harmonic transition-state theory on rev-vdW-DF2 gives SiCl3* → SiCl2* + Cl* on the Si-terminated C54-TiSi2(111) surface (remark: this method missed its lab check on barriers) a lg(k_fwd/s⁻¹) at 200 °C of 10.7, a lg(k_fwd/s⁻¹) at 300 °C of 11.1, a lg(k_fwd/s⁻¹) at 400 °C of 11.3 and a log10 of the backward rate constant in site⁻¹ s⁻¹ at 300 °C and unit coverages of 11.4. ωB97M-V/SMD//B3LYP-D4 predicts that the first transition state in the aqueous cleavage of the B-N bond of B(OH)2-NHSiH3 (a cluster model of SiBN) by F⁻ (3 further explicit waters, etchant at 1 mol/L, associative path; at this point: B-F forms) has a Wiberg bond index of the B–N bond to the leaving group of 0.92, a central B atomic charge (IAO) of 0.86 e, an IAO charge q(N) of the leaving atom of -1.05 e and a B-F Wiberg bond order (forming bond) of 0.30. r2SCAN+rVV10 predicts that a 3-atom ruthenium cluster supported on hydroxylated α-Al2O3(0001) bearing 15.3 bridging OH per square nanometre (lowest-lying isomer found, unreacted with the support) (remark: this method missed its lab check; rests on an intact structure that is metastable against reacting with the surface) has an average adatom–adatom binding energy per atom of the cluster, isolated-adatom reference (positive = attractive) of 1.83 eV and an energy cost of splitting off one atom as an isolated adatom of 2.88 eV. LAK ΔSCF on r2SCAN geometries gives an O atom (neighbours Zn at 1.99 Å (which has 4 O), Zn at 2.01 Å (4 O), Zn at 2.03 Å (3 O), Zn at 2.04 Å (4 O); 3.33 Å from the defect) at an O vacancy holding two H (charge 0; as two H on metals; the missing O was bonded to 2 In and 2 Zn; nearest metals Zn at 1.9 Å, Zn at 2.3 Å, In at 2.4 Å, In at 2.6 Å and Zn at 2.7 Å) in amorphous In-Zn oxide (In:Zn = 1:3) (remark: not checked against measurements; a learned potential made the glass; includes a lasting rearrangement of the glass) a ΔEB(O 1s) with respect to the pristine-film O average of 0.07 eV. scalar-relativistic r2SCAN predicts that the Ti–Kr pair (neutral atoms, isolated) (lowest-energy electronic state found) has an energy difference ΔE between the second-lowest and lowest electronic configurations found at a separation of 3 Å of 0.09 eV. LAK on r2SCAN geometries predicts that an O atom (bonded to 3 In and 1 Ga; 3.96 Å from the defect) at interstitial H (charge +1; as a hydroxyl; nearest metals Zn at 2.4 Å, In at 2.6 Å, Ga at 2.6 Å, In at 2.7 Å and In at 2.8 Å) in amorphous indium gallium zinc oxide with an atomic ratio of In:Ga:Zn = 10:1:1 (remark: such values missed their lab check; a learned potential made the glass) has an electric quadrupole coupling constant C_Q of the O-17 nucleus of 2.64 MHz. r2SCAN-D4//ωB97X-D3(BJ) predicts that the gas-phase dissociative electron attachment e⁻ + CH2=CMeCOOMe → CH3OC(O)CCH2 + CH3⁻ (parent molecule: methyl methacrylate) (remark: not checked against measurements) has a thermochemical reaction threshold ΔE(0 K) of 4.08 eV. r2SCAN+rVV10 gives the reaction Si-O + HF → Si-F + H-O of one molecule with one Si-O bond in amorphous SiOCN containing 11 atomic percent hydrogen (modeled as Si40O40N18C10H14) (at one 1.66 Å bond picked as typical, with the attacked Si bonded to 2 O, 1 N and 1 C, and the leaving O to 2 Si at an angle of 120° to the bond, in the product) (remark: the glass is a bond-switching model; the attacked bond doesn't fully break) a net Bader charge of the silicon atom under attack of 3.12 e, an AIM charge on the departing oxygen atom of -1.50 e, a Bader charge of the molecule-derived F of -0.87 e and a QTAIM charge of the transferred H atom of 0.67 e. r²SCAN gives a Zn atom (bonded to 4 O; to 5 O without the defect; 3.26 Å from the defect) at interstitial H (charge -1; as H on metal; nearest metals Zn at 1.7 Å, Ga at 1.8 Å, Ga at 3.0 Å, Zn at 3.3 Å and Ga at 3.3 Å) in amorphous phase of InGaZnO4 (3 K/ps quench) (remark: not checked against measurements; a learned potential made the glass; usually not the lowest form at this charge; includes a lasting rearrangement of the glass; without the cell's charged background, about 0.2 eV higher per unit of positive charge; with the core hole its sign may differ) an initial-state contribution to the Zn 1s binding energy shift from the average over Zn atoms in the defect-free film of -0.17 eV and a defect-induced initial-state shift in the Zn 1s binding energy of the same atom of -0.17 eV. harmonic transition-state theory on r2SCAN+rVV10//rev-vdW-DF2 predicts that *SiH4 + *F → *SiH3 + *HF on MoSi2(10-11) (hexagonal, Si-terminated) (remark: the same calculation in rev-vdW-DF2 missed its lab check on barriers) has a 200 °C forward rate constant per site at unit coverages, log10(k/s⁻¹) of -5.7, a 300 °C forward rate constant per site at unit coverages, log10(k/s⁻¹) of -2.8, a 400 °C forward rate constant per site at unit coverages, log10(k/s⁻¹) of -0.7 and a log10 of the backward rate constant in site⁻¹ s⁻¹ at 300 °C and unit coverages of 1.5. r2SCAN+rVV10 gives the band of the Si-H stretch of SiH bonded to three Si (2 modes per cell) at the reacting site after the step Si-H* + Si(nPr)Cl3 → Si-Si(nPr)Cl2* + HCl on H-terminated Si(100)-(2×1) (one H per dimer atom) (lateral cell size 1.2 nm²) (remark: the product may have lower forms) a harmonic band position averaged over modes with intensities as weights of 2177 cm^-1, a 0→1 transition wavenumber (Morse oscillator estimate) of 2097 cm^-1 and a ν̃_harm with H replaced by ²H of 1565 cm^-1. r2SCAN+rVV10 on rev-vdW-DF2 geometries predicts that an ordered monolayer of the phosphonic acid C8H19O3P (R-PO(OH)2 → RPO3* + H2, R = octyl) on unmodified ruthenium (0001) (3.17 molecules/nm², 1 per cell) (remark: not checked against measurements) has a SAM formation energy per molecule vs the unfunctionalized surface and gas-phase precursor (negative if exothermic) of -2.59 eV and a substrate workfunction (WF) before SAM deposition of 5.17 eV. PBE0-D3(BJ)/SMD//B3LYP-D4 gives the aqueous cleavage of the Si-N bond of SiH(OH)2-NHSiH3 (a cluster model of silicon nitride) by water (3 further explicit waters, in pure water, direct path with no adduct) (remark: this method missed its lab check; the change with temperature is unreliable; ωB97M-V's Si-N barriers are far below those from measured etch rates) a base-10 logarithm of the per-bond Eyring rate (s⁻¹) in neat water at 80 °C of -0.1 and a base-10 logarithm of the per-bond Eyring rate (s⁻¹) in neat water at 160 °C of 0.9. optB86b-vdW predicts that AA-stacked bilayer MoSe2 (parallel, AbA AbA) (biaxially strained by -2%, stacking written from the bottom layer up, anion sites capitalized) (remark: not checked against measurements; sensitive to the choice of valence shells) has a total energy referenced to the AbA BcB-stacked structure of 68.24 meV per unit cell and a perpendicular distance between facing atomic planes of neighbouring layers of 3.794 angstrom. LDA gives rutile-phase TiO2 containing 2 Ga in place of Ti and 1 vacant O site per 16 formula units (lowest-energy configuration found, relaxed at zero stress, space group Cm, ideal rutile axes a ≤ b, single domain, clamped, 0 K) (remark: the same calculation in r2SCAN+rVV10 missed its lab check; functionals disagree on how polar it is; the cell is polar, so this may be a frozen ferroelectric's response; undoped rutile TiO2 comes out much too soft) a smallest principal static dielectric constant εs,min of 81.0, a second-largest principal static dielectric constant of 143 and an ε_static (largest eigenvalue) of 348. scalar-relativistic PBE0 gives the Rh–Sb pair (neutral atoms, isolated) (zero of energy at infinitely separated atoms, lowest electronic state obtained) (remark: not checked against measurements) an interaction potential at an internuclear distance of 0.35 Å of 8780.5 eV, an interaction potential at an internuclear distance of 0.4 Å of 6051.5 eV, an interaction potential at an internuclear distance of 0.45 Å of 4368.4 eV, an interaction potential at an internuclear distance of 0.5 Å of 3251.5 eV, an interaction potential at an internuclear distance of 0.6 Å of 1854.9 eV and an interaction potential at an internuclear distance of 0.7 Å of 1063.0 eV. harmonic transition-state theory on r2SCAN+rVV10//rev-vdW-DF2 predicts that the reaction MoCp(CO)2(NO)* → Mo(cyclo[CCHCHCHCH])(CO)2(NO)* + H* on Mo(110) precovered with 1.1 (Cp) per nm² (simulation cell of 1.75 nm² in the surface plane) (remark: the same calculation in rev-vdW-DF2 missed its lab check on clean surfaces' barriers; it may split as it lands; the barrier may be too high, as the path starts above the reactants' lowest state; may be too fast, as any rise to the separated fragments isn't counted) has a lg(k_fwd/s⁻¹) at 200 °C of -9.8, a lg(k_fwd/s⁻¹) at 300 °C of -5.9 and a lg(k_fwd/s⁻¹) at 400 °C of -3.2. HSE06 predicts that vanadium on W's site beside C on S's site in free-standing monolayer 2H-WS2 has a ground-state charge for electron chemical potential at midgap of -1 e, a largest stable q (signed) of 0.00 e and a q_min (stable charge states) of -1 e. scalar-relativistic r2SCAN predicts that an isolated pair of neutral Pd and La atoms (lowest electronic state found, relative to the separate atoms) (remark: not checked against measurements) has an interaction potential at an internuclear distance of 0.35 Å of 9404.8 eV, an interaction potential at an internuclear distance of 0.4 Å of 6538.1 eV, an interaction potential at an internuclear distance of 0.45 Å of 4710.2 eV, an interaction potential at an internuclear distance of 0.5 Å of 3467.0 eV, an interaction potential at an internuclear distance of 0.6 Å of 1929.7 eV and an interaction potential at an internuclear distance of 0.7 Å of 1116.0 eV. HSE06 predicts that a Na-for-W substitution in 2H-WSe2 has a free-to-bound emission linewidth at 300 K (hole capture in charge state -2) of 0.15 eV. a collision-limit estimate on ωB97M-V//PBE0-D3(BJ) with Lindemann falloff predicts that the gas-phase reaction AlCpCl2 → AlCl2 + Cp (remark: not checked against measurements) has a log k upper limit (base 10, k in s⁻¹) at 300 °C and 100 Pa N2 of -12.4. r²SCAN gives GaAs (F-43m) with Si on 6.25% of the Ga sites (1.4×10²¹ cm⁻³) (periodic array of neutral dopants, at the undoped r2SCAN lattice) (remark: rough, as the carriers share unlike valleys) a mean linear eigenstrain of the cell of 0.179 % and a relative change in lattice parameter per unit dopant concentration of 1.30 Å3. ωB97X-D3(BJ) predicts that the protolytic elimination of CH3CHCH2 from Ir(CH2CHCH2)(CO)3 + HCOOH to form Ir(HCOO)(CO)3 in the gas phase has a 298 K reaction entropy at 1 bar of 18.1 J/(mol K) and a ZPE correction to ΔH_rxn of -3.0 kJ/mol. r2SCAN on HSE06 geometries gives a vacancy–F defect pair (V_Sn–F_O) in rutile SnO2 [P42/mnm, no. 136] (charge -2, spin 1/2, about C1 symmetry, nucleus: O with 3 Sn at 2.07 to 2.08 Å, 2.63 Å from the atom with the most spin) (remark: in a test radical the isotropic part was over 25% off the all-electron value) an a_iso(¹⁷O) of -15.9 MHz and an axial component of the ¹⁷O hyperfine tensor, (A∥ − A_iso)/2 of -14.6 MHz.